DFT results

Q: What does SevenNet-l3i5 (machine-learned potential) give for RbCuF3 (I4/mcm)?
A: The lowest optical phonon frequency at Γ (imaginary shown as negative) is 77.74 cm^-1.

Q: What does r2SCAN+SOC give for neutral vanadium on the tantalum site in Ta2NbV2C5 (R-3m) (pure-element reservoirs, 40-atom supercell)?
A: The energy of formation is 0.3 eV.